Simulation summary

With DFT-HSE06, we obtain for tetragonal Y3ZnGa2 (110) (No. 123) (5.0 Å film) (remark: doubtful: it includes the strain energy of another functional's geometry) a surface energy of 1.13 J/m².
Calculations on the (110) surface of Rb2RhCo2S4 (Fmmm) (4.9 Å film) with DFT-r2SCAN yield a surface energy of 0.72 J/m².
With r2SCAN+SOC, we obtain for orthorhombic HfIrAl2 (010) (No. 63) (9.6 Å film) (remark: doubtful: it includes the strain energy of another functional's geometry) a surface energy of 1.99 J/m².
Calculations on tetragonal Pt2Ni3 (101) (No. 139) (7.9 Å film) with DFT-PBEsol yield a surface energy of 2.43 J/m².
With DFT-PBEsol, we obtain for the (010) surface of monoclinic FeCr2S4 (iron thiochromite) (No. 12) (4.7 Å film) a surface energy of 0.95 J/m².
Calculations on the (101) surface of FeRh3Al2 (P4/mmm) (5.6 Å film) with DFT-PBEsol yield a surface energy of 2.65 J/m².
Calculations on orthorhombic SrSn2Te3 (010) (No. 71) (9.6 Å film) with DFT (LDA) (remark: doubtful: it includes the strain energy of another functional's geometry) yield a surface energy of 0.39 J/m².
Calculations on cubic TiRuCoAl (110) (No. 216) (4.2 Å film) with DFT-r2SCAN yield a surface energy of 2.59 J/m².
With DFT-PBEsol, we obtain for tetragonal Rh5NiAl4 (110) (No. 123) (8.4 Å film) a surface energy of 2.19 J/m².
Calculations on the (10-10) surface of TaRh3 (P63/mmc) (9.5 Å film) with TM (remark: doubtful: it includes the strain energy of another functional's geometry) yield a surface energy of 3.18 J/m².
Calculations on tetragonal YZnSbO (100) (No. 129) (6.1 Å film) with DFT-r2SCAN yield a surface energy of 0.87 J/m².
Calculations on lacunar spinel V4GaSe8 (001) (No. 216) (15.1 Å film) with r2SCAN+D3(BJ) (remark: doubtful: it includes the strain energy of another functional's geometry) yield a surface energy of 0.51 J/m².
Calculations on the (010) surface of CoPt6Ni5 (Cmmm) (11.4 Å film) with PET-OMat-S (machine-learned potential) yield a surface energy of 2.10 J/m².
Calculations on cubic LiMoOsAl (110) (No. 216) (10.6 Å film) with DFT-HSE06 (remark: doubtful: it includes the strain energy of another functional's geometry) yield a surface energy of 2.64 J/m².
Calculations on trigonal ordered In0.75Al0.25As (11-20) (No. 156) (8.4 Å film) with DFT-PBEsol yield a surface energy of 0.50 J/m².
Calculations on the (110) surface of Ir4CuAl5 (P4/mmm) (8.4 Å film) with DFT-r2SCAN yield a surface energy of 1.93 J/m².